DFT results

Calculations on WAl3N4 (P2/m, monoclinic) with PET-OMat-S (machine-learned potential) yield a lowest optical-branch frequency at the BZ center (negative for an imaginary mode) of 99.17 cm⁻¹.
Calculations on Ti3Al (P6_3/mmc, hexagonal) ((0001) biaxial strain, ε∥ = -2.25%, ε⊥ = 0) with MACE-MPA-0 (machine-learned potential) yield a lowest optical-branch frequency at the BZ center (negative for an imaginary mode) of 128.7 cm⁻¹.
Calculations on InGaAl2O6 (P-3m1, trigonal) with MACE-MPA-0 (machine-learned potential) yield a lowest optical-branch frequency at the BZ center (negative for an imaginary mode) of 93.75 cm⁻¹.
Calculations on NbMo (Cmmm, orthorhombic) (-1% (001) biaxial strain) with DFT (LDA) yield a lowest optical-branch frequency at the BZ center (negative for an imaginary mode) of 193.4 cm⁻¹.
Calculations on Sc3AlN4 (Cmmm, orthorhombic) (uniaxial ε_[001] = +2%, ε⊥ = 0) with CHGNet 0.3.0 (machine-learned potential) yield a lowest optical-branch frequency at the BZ center (negative for an imaginary mode) of -93.45 cm⁻¹.
Calculations on NbW2CN2 (P-6m2, hexagonal) with PET-OMAD-S (machine-learned potential) yield a lowest optical-branch frequency at the BZ center (negative for an imaginary mode) of 137.6 cm⁻¹.
Calculations on CdSn2MgO4 (Imm2) with MACE-MPA-0 (machine-learned potential) yield a lowest optical-branch frequency at the BZ center (negative for an imaginary mode) of 44.43 cm⁻¹.
Calculations on ScTaO4 (Pc, monoclinic) (under 3 GPa) with DFT-PBEsol yield a lowest optical-branch frequency at the BZ center (negative for an imaginary mode) of 134.2 cm⁻¹, a direction-averaged optical dielectric constant of 5.649 and a directionally averaged long-wavelength refractive index of 2.377.
Calculations on Al2NP (Pmc2_1, orthorhombic) with DFT (r2SCAN) yield a lowest optical-branch frequency at the BZ center (negative for an imaginary mode) of 149.8 cm⁻¹.
Calculations on L10 PtNi (P4/mmm) with MEAM (force field) yield a lowest optical-branch frequency at the BZ center (negative for an imaginary mode) of 184.1 cm⁻¹.
Calculations on AgAlSSe (R3m, rhombohedral) with PET-MAD-S 1.6 (machine-learned potential) yield a lowest optical-branch frequency at the BZ center (negative for an imaginary mode) of 46.11 cm⁻¹.
Calculations on Co4HfTaGe4 (Cmmm, orthorhombic) with MACE-MPA-0 (machine-learned potential) yield a lowest optical-branch frequency at the BZ center (negative for an imaginary mode) of -45.05 cm⁻¹.
With DFT-PBEsol, we obtain for Al2O3 (R-3, rhombohedral) a lowest optical-branch frequency at the BZ center (negative for an imaginary mode) of 277.3 cm⁻¹ and a direction-averaged optical dielectric constant of 3.161. Experimentally, Al2O3 (phase not stated) has an electronic permittivity of 3.13.
With PET-OMAD-S (machine-learned potential), we obtain for ilmenite-type LiNbO3 (under 4 GPa) a lowest optical-branch frequency at the BZ center (negative for an imaginary mode) of 169.8 cm⁻¹.
Calculations on MgGeN2 (P3m1, trigonal) with DFT-PBE yield a lowest optical-branch frequency at the BZ center (negative for an imaginary mode) of 161.4 cm⁻¹.
Calculations on IrAl2 (P4/mmm, tetragonal) with RPBE yield a lowest optical-branch frequency at the BZ center (negative for an imaginary mode) of 179.7 cm⁻¹.